## wurtzite AlN [P63mc], Be on Al's site next to Zn on Al's site, charge +1, spin 3/2, about Cs symmetry
HSE06 hybrid DFT results
remark: a lower, rearranged state exists; a state with opposed spins is lower; the ground state is unsure
total spin population on the Al atoms: 0.01 electrons
total spin population on the Be atoms: 0.01 electrons
total spin population on the N atoms: 2.87 electrons
total spin population on the Zn atoms: 0.10 electrons

## alpha-aluminum(III) oxide [R3̄c, No. 167], Si atom occupying an Al lattice site neighboring a Mg atom occupying an Al lattice site, charge state -1, total spin 1/2, approximate point group C1
HSE06 hybrid DFT results
remark: this charge is never the stable one
total spin population on the Al atoms: 0.03 electrons
total spin population on the Mg atoms: 0.00 electrons
total spin population on the O atoms: 0.45 electrons
total spin population on the Si atoms: 0.52 electrons